{"formula": "Sn2CGe", "sg": "#8", "xc": "PET-OMat-S (machine-learned potential)", "remark": "without LO-TO splitting", "highest phonon wavenumber at q = 0 (without LO–TO splitting) [cm-1]": 515}